Q: What does MS2 give for GaNbO4 (gallium niobium oxide) in Pnc2?
A: The ΔH_f is -2.4 eV atom⁻¹.

Task: estimate the HSE06 result for the Hf-Mn-Ru-Ir compound Hf3Mn3Ru4Ir2 in P4/mmm.
Answer: ΔH_f -0.7 eV atom⁻¹

Q: What does WC give for Ca3Hg2As4 (calcium mercury arsenide) in C2/m (remark: doubtful: it includes the strain energy of another functional's geometry)?
A: The ΔH_f is -0.7 eV atom⁻¹.

Q: What does BEEF-vdW give for the Nb-Ru compound NbRu2 in P63/mmc (remark: doubtful: it includes the strain energy of another functional's geometry)?
A: The ΔH_f is -0.1 eV atom⁻¹.

Q: What does PET-OMat-S (machine-learned potential) give for the Co-Pd-Ni compound Co3Pd2Ni in Imma (remark: doubtful: it relaxed to a cell whose proportions differ from the given one's by over 8%)?
A: The ΔH_f is 0.1 eV atom⁻¹.

Q: What does vdW-DF-cx give for MgGeTe2 in P4/mmm?
A: The ΔH_f is -0.5 eV atom⁻¹.

Q: What does PET-OMAD-S (machine-learned potential) give for ordered Sn0.8Ge0.2Te in I4?
A: The ΔH_f is -0.3 eV atom⁻¹.

Task: estimate the PBEsol result for K2AgAuO2 (potassium silver gold oxide) in C2/m.
Answer: ΔH_f -0.8 eV atom⁻¹